Calculated properties

| Formula | Symmetry | Case | experiment | Method | Remark | Theoretical band gap [eV] |
|---|---|---|---|---|---|---|
| C2N2S3 | No. 62 | under an applied pressure of 6 GPa | - | HSE06+D3 | - | 3.32 |
| ordered NiGe0.5Si0.5 | No. 26 | -0.8% uniaxial deformation along [100] | - | DFT-PBEsol | - | 0.00 |
| Zn2AgS4 | No. 227 | lattice parameters set to Co2AgS4 values | - | HSE12s | - | 0.00 |
| In2Se3S2 | No. 8 | - | - | RS-DDH | - | 2.34 |
| GaAlPAs | No. 25 | under an applied pressure of 6 GPa | - | GW (G0W0 from r2SCAN) | - | 1.85 |
| BaSrCa4P2Sb2 | I4mm | - | - | DFT-HSE06 | - | 2.27 |
| Mo3NP | No. 63 | - | - | DFT-HSE06 | - | 0.00 |
| TlFeSe2 | No. 12 | - | band gap = 0.68 eV (electrical conductivity vs temperature) | HSE03 | not the ground state; doubtful | 0.00 |